First-principles data

Within PBE0-D3(BJ), the gas-phase reaction GeCl3(NHiPr) → GeHCl3 + HN=CMe2 (remark: not checked against measurements) is found to have a one-step activation enthalpy at 298 K of 253.6 kJ/mol and a Δ‡S (one step, 298 K, 1 bar) of -8 J/(mol K). Within PW6B95-D3(BJ)//ωB97X-D3(BJ), the gas-phase reaction Ru(chd)(CO)2 + HOSiH2OSiH2OH → RuH(OSiH2OSiH2OH)(chd)(CO)2 (second reactant: a molecular model of a pair of neighbouring silanols; surface modeled: silica; chd: 1,3-cyclohexadiene) (remark: not checked against measurements; a proton relay through the neighboring OH wasn't searched, and can be far lower) is found to have an activation enthalpy at 298 K relative to the separated reactants on the singlet surface of 72.4 kJ/mol.